Calculated properties

## initially bare GaAs(110), after adsorbing 8.9 Br per nm², 1.35 nm² cell
r²SCAN+rVV10 results
remark: a rebuilt layer, which a real surface needn't reach; from a provisional projection
mean Br-Ga ICOHP for added Br bonded to 2 Ga: -4.04 eV
ICOBI bond index of the Br–Ga bonds, averaged over added Br with Ga coordination number 2: 0.61

## amorphous oxide with a metal composition of In:Ga:Zn = 2:3:1, O atom (bonded to 1 In and 2 Ga; 3.76 Å from the defect) at interstitial H (charge -1; as a hydroxyl; nearest metals Zn at 2.2 Å, In at 2.4 Å, In at 2.6 Å, In at 2.8 Å and Ga at 3.3 Å)
r²SCAN results
remark: such values missed their lab check; a learned potential made the glass; metals trap two of the electrons, and in HSE06 such forms are almost never as stable as charge +1
NQCC C_Q for ¹⁷O: 5.02 MHz
asymmetry parameter of the nuclear quadrupole interaction: 0.35

## single S atom on freestanding 1L h-BN with one V_B defect, at the transition state for passing through
r²SCAN+rVV10 results
net magnetic moment: 1 Bohr magnetons

## Hf atom occupying an Ta site in amorphous TaC, mean over sites
r²SCAN results
remark: not checked against measurements; a learned potential made the glass; some hops don't start from their lowest state; sites were chosen for an easy hop of the host's atom
defect-pair binding energy with a neighbouring V_Ta (positive: attractive, negative: repulsive): 0.29 eV
Em (hop into adjacent Ta vacancy): 1.09 eV
vacancy-mechanism activation energy referenced to Ta self-diffusion, ΔEm − Eb with Eb positive for attraction: -0.63 eV